rev-vdW-DF2 gives adsorbed CNH on Si-terminated Mo3Si(110) a Bader net charge Q_ads of -0.24 e, a ΔWF on adsorption, 1.35 nm² per adsorbate of -0.45 eV and a highest harmonic wavenumber of the adsorbate of 3612 1/cm. rev-vdW-DF2 gives NH2NH* on Hf/N-terminated HfN(100) (remark: the program warned about an electronic state) a Bader net charge Q_ads of -0.65 e, a ΔWF on adsorption, 1.03 nm² per adsorbate of -0.33 eV and a highest harmonic wavenumber of the adsorbate of 3385 1/cm. rev-vdW-DF2 predicts that Mo(PF3)5 adsorbate on the silicon-terminated (112) face of tetragonal-phase MoSi2 has a Bader net charge Q_ads of -0.48 e, a ΔWF on adsorption, 1.65 nm² per adsorbate of 0.88 eV and a highest harmonic wavenumber of the adsorbate of 873 1/cm. rev-vdW-DF2 gives CHCHCHCHCCHC adsorbed on the Ru (10-11) facet a Bader net charge Q_ads of -1.28 e, a ΔWF on adsorption, 0.93 nm² per adsorbate of -0.77 eV and a highest harmonic wavenumber of the adsorbate of 3042 1/cm. rev-vdW-DF2 gives BHOC(CH3)(CHC(CH3)(O))(ads) on Ni(111) a Bader net charge Q_ads of -0.56 e, a ΔWF on adsorption, 0.85 nm² per adsorbate of -0.98 eV and a highest harmonic wavenumber of the adsorbate of 3024 1/cm. r2SCAN+rVV10 gives HNEtMe adsorbed on β-Si3N4(0001) with 6.0 NH2 and 6.0 NH per nm² (coverage 0.67 × 10¹⁴ cm⁻², molecular state) a sum of the net atomic Bader charges over the adsorbate of -0.01 e and an adsorption-induced vacuum level shift of 0.12 eV. r2SCAN+rVV10 predicts that SiMe3(NHSiMe3) adsorbed on 4H-SiC(0001), with one OH on each top Si atom (coverage 0.56 × 10¹⁴ cm⁻², molecular state) (remark: an idealized termination) has a sum of the net atomic Bader charges over the adsorbate of 0.01 e and an adsorption-induced vacuum level shift of 0.11 eV. rev-vdW-DF2 gives Cu(CF3C(O)CC(CF3)O)(cod) adsorbed on Al-terminated θ-CuAl2(001) (cod: 1,5-cyclooctadiene) (remark: some starts fell apart, so it may be short-lived) a Bader net charge Q_ads of -5.65 e, a ΔWF on adsorption, 1.83 nm² per adsorbate of 0.19 eV and a highest harmonic wavenumber of the adsorbate of 3037 1/cm. rev-vdW-DF2 gives star-C4 adsorbed on Al-terminated γ-TiAl(110) (star-C4: three bare carbon atoms around a fourth) a Bader net charge Q_ads of -5.03 e, a ΔWF on adsorption, 1.37 nm² per adsorbate of -0.05 eV and a highest harmonic wavenumber of the adsorbate of 1139 1/cm. rev-vdW-DF2 predicts that CH2C(O)CHC(CH)O on CO-precovered Rh(111) (6.0 CO/nm²) (slab area 1.01 × 10⁻¹⁴ cm² per cell) has a Bader net charge Q_ads of -0.49 e, an adsorption-induced work function change of -0.12 eV and a highest harmonic wavenumber of the adsorbate of 3120 1/cm. r2SCAN+rVV10 gives CF2/NiSi(010), clean surface, Pnma setting (b shortest) (coverage 0.89 × 10¹⁴ cm⁻², molecular state) (remark: the thin slab distorts; the surface is metastable, as it has a lower form; at best metastable, as a reacted form is lower in r2SCAN+rVV10; a bond of the surface opens) a sum of the net atomic Bader charges over the adsorbate of -1.32 e and a work function change upon adsorption of 0.34 eV. rev-vdW-DF2 gives P_ad on the Al/Ni-terminated (110) facet of NiAl a Bader net charge Q_ads of -1.04 e, a ΔWF on adsorption, 0.94 nm² per adsorbate of 0.13 eV and a highest harmonic wavenumber of the adsorbate of 273 1/cm. r2SCAN+rVV10 gives WCl5 adsorbed on the hydroxylated anatase TiO2 (001) surface (4.7 terminal OH nm⁻²) (coverage 0.78 × 10¹⁴ cm⁻², molecular state) (remark: the real surface's reconstruction is left out; a bond of the surface opens) a sum of the net atomic Bader charges over the adsorbate of -0.31 e, an adsorption-induced vacuum level shift of 0.53 eV and an unsigned net spin moment of the adsorbate by Hirshfeld population analysis of 0.99 Bohr magnetons. r2SCAN+rVV10 predicts that SnCl4 adsorbed on the hydroxylated (0001) surface of α-Al2O3, with 15.3 bridging OH groups per nm² (coverage 0.73 × 10¹⁴ cm⁻², molecular state) (remark: a bond of the surface opens) has a sum of the net atomic Bader charges over the adsorbate of -0.13 e and an adsorption-induced vacuum level shift of 1.21 eV. r2SCAN+rVV10 gives adsorption system of ClF3 on hydroxylated HfO2(-111) (monoclinic phase), 2.3 terminal and 2.3 bridging OH nm^-2 (coverage 0.76 × 10¹⁴ cm⁻², molecular state) (remark: partly dissociated, with a bond stretched by over 18%; at best metastable, as a reacted form is lower in r2SCAN+rVV10) a sum of the net atomic Bader charges over the adsorbate of -0.46 e and an adsorption-induced vacuum level shift of 0.47 eV. rev-vdW-DF2 predicts that MoO(N(CH3)2)(ads) on Mo(110) has a Bader net charge Q_ads of -1.11 e, a ΔWF on adsorption, 1.12 nm² per adsorbate of -0.78 eV and a highest harmonic wavenumber of the adsorbate of 2996 1/cm. r2SCAN+rVV10 predicts that Hf(NMe2)4 adsorbed on bare CoSi2(111), ending in a Si-Co-Si trilayer (coverage 0.91 × 10¹⁴ cm⁻², molecular state) has a sum of the net atomic Bader charges over the adsorbate of -0.68 e and a work function change upon adsorption of -2.01 eV. r2SCAN+rVV10 predicts that HfCl4 adsorbed on AlN(0001), with NH2 on three in four of the top Al atoms and NH3 on the rest (coverage 1.00 per nm², intact) (remark: the slab has an unscreened polarization field) has a sum of the net atomic Bader charges over the adsorbate of -0.23 e and an adsorption-induced vacuum level shift of 2.81 eV. rev-vdW-DF2 predicts that OCH(O)NCHO adsorbed on Cu(111) has a Bader net charge Q_ads of -1.63 e, a ΔWF on adsorption, 0.9 nm² per adsorbate of -0.05 eV and a highest harmonic wavenumber of the adsorbate of 2944 1/cm. r2SCAN+rVV10 predicts that CH4 adsorbate on a clean GaAs(110) substrate (coverage 0.74 × 10¹⁴ cm⁻², molecular state) has a sum of the net atomic Bader charges over the adsorbate of -0.02 e and an adsorption-induced vacuum level shift of -0.11 eV. r2SCAN+rVV10 predicts that adsorbed SiCl4 on TMS-capped α-cristobalite SiO2(101), 2.4 O-TMS/nm² and 2.4 OH/nm² (coverage 0.61 × 10¹⁴ cm⁻², molecular state) (remark: distant slab atoms move, so it may depend on the cell's size; one of several forms of this termination) has a sum of the net atomic Bader charges over the adsorbate of 0.00 e and an adsorption-induced vacuum level shift of 0.07 eV. rev-vdW-DF2 predicts that adsorbed CHCC on Si-terminated TaSi2(10-12) (remark: the surface itself rearranges) has a Bader net charge Q_ads of -2.29 e, a ΔWF on adsorption, 1.53 nm² per adsorbate of -0.19 eV and a highest harmonic wavenumber of the adsorbate of 3015 1/cm. r2SCAN+rVV10 predicts that aniline adsorbed on GaN(0001), with OH on three in four of the top Ga atoms and H2O on the rest (coverage 0.95 × 10¹⁴ cm⁻², molecular state) (remark: the slab has an unscreened polarization field; the surface is metastable, as it has a lower form; at best metastable, as a reacted form is lower in r2SCAN+rVV10) has a sum of the net atomic Bader charges over the adsorbate of 0.06 e and an adsorption-induced vacuum level shift of -0.31 eV. r2SCAN+rVV10 predicts that SiMe3(NEt2) adsorbed on bare TiN(100) (coverage 0.86 × 10¹⁴ cm⁻², molecular state) has a sum of the net atomic Bader charges over the adsorbate of -0.09 e and a work function change upon adsorption of -0.53 eV. rev-vdW-DF2 gives CH3CH2CH2 adsorbed on the Mo/N-terminated (001) surface of β-Mo2N a Bader net charge Q_ads of -0.40 e, a ΔWF on adsorption, 1.08 nm² per adsorbate of -0.18 eV and a highest harmonic wavenumber of the adsorbate of 3008 1/cm. rev-vdW-DF2 gives AlH2* on Al/Ir-terminated IrAl(110) (remark: a bond is so stretched that an adsorbate may be little more than its pieces) a Bader net charge Q_ads of 1.06 e, a ΔWF on adsorption, 1.02 nm² per adsorbate of -0.17 eV and a highest harmonic wavenumber of the adsorbate of 1960 1/cm. r2SCAN+rVV10 predicts that Mo(NtBu)2(NMe2)2 adsorbed on Si(100)-(2×1), with one H on each dimer atom (coverage 0.42 × 10¹⁴ cm⁻², molecular state) has a sum of the net atomic Bader charges over the adsorbate of -0.01 e and an adsorption-induced vacuum level shift of -0.09 eV. r2SCAN+rVV10 gives NH3 adsorbed on bare W(110) (coverage 0.88 per nm², intact) a sum of the net atomic Bader charges over the adsorbate of 0.07 e and a work function change upon adsorption of -0.79 eV. rev-vdW-DF2 predicts that AlCl2 adsorbed on the Co (0001) facet (remark: some starts fell apart, so it may be short-lived) has a Bader net charge Q_ads of 0.41 e, a ΔWF on adsorption, 0.85 nm² per adsorbate of 0.45 eV and a highest harmonic wavenumber of the adsorbate of 531 1/cm. rev-vdW-DF2 predicts that CHCHNH adsorbed on Si-terminated NiSi2(111) has a Bader net charge Q_ads of -1.37 e, a ΔWF on adsorption, 1.15 nm² per adsorbate of -0.44 eV and a highest harmonic wavenumber of the adsorbate of 3444 1/cm. r2SCAN+rVV10 gives In(NMe2)3 adsorbed on bare wurtzite ZnO(10-10) (coverage 0.54 × 10¹⁴ cm⁻², molecular state) a sum of the net atomic Bader charges over the adsorbate of 0.23 e and an adsorption-induced vacuum level shift of -0.93 eV. rev-vdW-DF2 predicts that OH adsorbed on Co/Si-terminated CoSi(100) precovered with 15.4 Si per nm² (1.17 nm² cell) (remark: the surface itself rearranges) has a Bader net charge Q_ads of -0.81 e, an adsorption-induced work function change of -0.14 eV and a highest harmonic wavenumber of the adsorbate of 3696 1/cm.